## KAg2YF6 [#146]
r2SCAN results
energy separation between the two highest valence bands: 0.00 eV

## alpha-WCl6
r2SCAN+rVV10 results
energy separation between the two highest valence bands: 0.01 eV

## ordered Na0.625Li0.375Cl [#166]
r2SCAN results
energy separation between the two highest valence bands: 0.00 eV

## BaSrHf2O6 [I-42m]
r2SCAN results
energy separation between the two highest valence bands: 0.00 eV